DFT results

formula & space group & case & functional & calculated energy band gap [eV] \\
\hline
Sn2SSe & Pmn21 & at 6 GPa & r²SCAN+rVV10 & 0.24 \\